Simulation summary

- SrCaSb in No. 139: r²SCAN hole effective mass (harmonic mean over directions) 1.499 m₀
- fergusonite LuNbO4: r²SCAN hole effective mass (harmonic mean over directions) 1.814 m₀
- MnPtS2O8 in C2/m: HSE06 (remark: doubtful) hole effective mass (harmonic mean over directions) 2.347 m₀
- Zn5In2Te8 in No. 119: PBEsol hole effective mass (harmonic mean over directions) 0.287 m₀
- TiSnO4 in No. 109: revTPSS hole effective mass (harmonic mean over directions) 1.692 m₀
- Mg2HgSe3 in No. 9: r2SCAN+SOC hole effective mass (harmonic mean over directions) 0.454 m₀
- BeCdHgTe3 in No. 8: r²SCAN hole effective mass (harmonic mean over directions) 0.212 m₀
- B5P2AsBi2 in No. 1: HLE16 hole effective mass (harmonic mean over directions) 0.340 m₀